Calculated properties

We ran r²SCAN on the (001) surface plane of tetragonal Mg$_8$Ga [I4/mmm] (t$_{film}$ = 4.4 Å) and found that its near-Fermi-level density of states (DOS, window half-width ≈ 0.2 eV) is 0.721 states/eV per atom. When the (10-10) surface of Hf6GaSb2 [P-62m] (19.4 Å film) is calculated with r2SCAN+D3(BJ)-ATM, the near-Fermi-level density of states (DOS, window half-width ≈ 0.2 eV) is 0.658 states/eV per atom.